Q: What does r2SCAN give for a sheet of 2H-WTe2 [P63/mmc] (4 layers)?
A: The VBM depth below vacuum is 4.7 eV.

Q: What does PBEsol give for a (010) slab of ordered AlP0.5As0.5 [Cm] (9.9 Å thick film)?
A: The VBM depth below vacuum is 5.5 eV.

Q: What does PBE+D3(BJ) give for an isolated sheet of ordered In0.75Ga0.25Se [Pm] (1 ML) (remark: doubtful)?
A: The VBM depth below vacuum is 6.0 eV.

Q: What does LDA give for a (10-10) slab of wurtzite beryllium monoxide [P6_3mc] (7.0 Å thick film)?
A: The VBM depth below vacuum is 7.1 eV.

Q: What does PBEsol give for an isolated sheet of ordered PbTe0.5Se0.5?
A: The VBM depth below vacuum is 4.4 eV.

Task: estimate the PBEsol result for a neutral Te vacancy (next to 2 Bi and 1 Sb) in a sheet of BiSbTe3 (supercell of 20 atoms) (remark: doubtful).
Answer: VBM depth below vacuum 4.7 eV

Task: estimate the PBE0@PBE result for the (0001) surface of β-Ge3N4 [P63/m] (6.2 Å film).
Answer: VBM depth below vacuum 7.5 eV

Task: estimate the r²SCAN+rVV10 result for an isolated sheet of ordered In0.5Ga0.5Se [P-3m1] (3L) (remark: doubtful).
Answer: VBM depth below vacuum 5.8 eV

Q: What does BLYP give for the (100) surface of SnSi3 [Pmn21] (8.1 Å film, hydrogen-capped)?
A: The VBM depth below vacuum is 4.5 eV.

Q: What does optB88-vdW give for an isolated sheet of Bi2SeTe2 [R3m] (1 ML) (remark: doubtful)?
A: The VBM depth below vacuum is 6.1 eV.

Q: What does PBEsol give for a (11-20) slab of HfSiC2 [R3m] (8.2 Å thick film)?
A: The VBM depth below vacuum is 3.8 eV.

Q: What does PBE give for an isolated sheet of WSSe [P3m1] (3L) (remark: doubtful)?
A: The VBM depth below vacuum is 4.4 eV.